Computed values

1. hydroxylated low-cristobalite SiO₂(101) with 4.9 non-geminal silanols per nm², etch step (*CH2)(*O)2SiF + H(g) → (*O)2SiF• + *CH3 (H• breaking the Si-C back bond, from the C side; CH2 in place of one of the site's O neighbours), 1.63 nm^2 surface supercell: r2SCAN+rVV10 (remark: this method missed its lab check on barriers; semilocal DFT tends to lower or remove radicals' barriers) activation barrier (from the adsorbed state) 1.23 eV, transition-state energy (relative to the separated reactants) 1.15 eV, overall barrier (largest rise from any state to a later one) 1.23 eV
2. Cl-terminated Si(001)-(2×1) under +1.5% in-plane strain, reaction H(g) + Cl* → HCl(g) (abstraction by a radical) at a surface Si atom, periodic surface cell, 2.44 nm²: HSE06-D3(BJ)//r2SCAN+rVV10 with a CCSD(T) cluster correction (remark: r2SCAN+rVV10 missed its lab check on barriers) activation barrier (from the adsorbed state) 0.51 eV, transition-state energy (relative to the separated reactants) 0.50 eV, reverse barrier (from the adsorbed products) 1.01 eV, overall barrier (largest rise from any state to a later one, desorption included) 0.51 eV